- PbSi₅C₆ (P31m), (10-10) surface plane, film thickness 9.6 Å: PBE ionization potential 5.8 eV